FeSnF₄ (space group C2/c) was studied in r2SCAN+U, where its formation energy equals -2.46 eV/atom.
Hf₂CoIr₂CuGa₂ (space group P4̄m2) was studied in DFT-r2SCAN, where its formation energy equals -0.64 eV/atom.
Cr2Ru5 (space group C2/c) was studied in DFT-r2SCAN, where its formation energy equals 0.07 eV/atom.
Within DFT-r2SCAN, ScNiSn₃ (space group Cmmm) is found to have a formation energy of -0.27 eV/atom.